First-principles data

Task: estimate the HSE06+D3(BJ) result for ordered Mg0.125Cd0.125Zn0.75O (Pm, #6) (remark: doubtful: it includes the strain energy of another functional's geometry).
Answer: mixing energy relative to MgZn3O4 and CdZn3O4 in the Pm structure 5.417 meV per atom